Calculations on Mg2ZnSi2GeP6 (space group #8) with TPSS (remark: doubtful: it includes the strain energy of another functional's geometry) yield an alloy formation enthalpy from the P31m parent compounds Mg3Si2GeP6 and Zn3Si2GeP6 of 4.761 meV atom⁻¹.